First-principles data

Formula	Symmetry	Functional	Electron band mass [m₀]
TcLiNaBr6	P-31c, no. 163	r²SCAN+rVV10	7.60
double perovskite ScLiK2F6	-	r2SCAN meta-GGA	15.00
Sr3K2Br8	C2/m, no. 12	r²SCAN+rVV10	0.41
KCs2BP2	C2/m, no. 12	r²SCAN+rVV10	0.97
BaCoPuO5	C2/c	r²SCAN+U	5.40
Mg(H2PO2)2·6H2O	P42/nmc	r²SCAN+rVV10	1.40
Pd3K8H8	C2/m, no. 12	r2SCAN meta-GGA	0.56
SmLa2Rb3Te6	C2/m, no. 12	r²SCAN+rVV10	0.56
ErSm2Rb3Te6	C2/m, no. 12	r²SCAN+rVV10	0.49
Pd2CsF5	Imma, no. 74	r2SCAN meta-GGA	4.80
PbNaFrF6	P312, no. 149	r2SCAN meta-GGA	1.20
Ni2SiO4	Pnma	r²SCAN+U	12.00